First-principles data

| Formula | System | Method | Remark | Result |
|---|---|---|---|---|
| SiH2I2 adsorbed on Si-terminated CoSi2(111) precovered with 4.0 (Cp) per nm² | 1.49 nm² cell | rev-vdW-DF2 | this method missed its lab check on clean surfaces; the clean surface's cell may differ in width | weakening of adsorption relative to the clean surface (positive if weaker) -0.02 eV |
| Mo monomer at a close-packed step on Cu(100) | - | transition-state theory on r2SCAN+rVV10 | this method missed its lab check on barriers; the adatom is metastable, as it's lower once it enters or rearranges the surface | hopping rate per path along the step edge, at its foot, at 25 °C 4.2e+07 s⁻¹; hopping rate per path along the step edge, at its foot, at 100 °C 3.8e+08 s⁻¹; hopping rate per path along the step edge, at its foot, at 250 °C 4.7e+09 s⁻¹; hopping rate per path along the step edge, at its foot, at 400 °C 1.9e+10 s⁻¹ |